DFT results

Within rev-vdW-DF2, an atomically thin sheet of Bi2Po2S (parallel-stacked bilayer, Po on top of S) is found to have a bilayer binding energy of 0.336 J/m².

Within r²SCAN+D3(BJ), an atomically thin sheet of BSe (bilayer, 180° twist, Se above a hollow site) is found to have a bilayer binding energy of 0.276 J/m².

Within DFT (LDA), an atomically thin sheet of ordered In0.5Ga0.5Se (parallel-stacked bilayer, Se on top of Ga) is found to have a bilayer binding energy of 0.155 J/m².

An atomically thin sheet of In2O (parallel-stacked bilayer, In on top of O) was studied in r²SCAN+D3(BJ) (remark: doubtful), where its bilayer binding energy equals 0.383 J/m².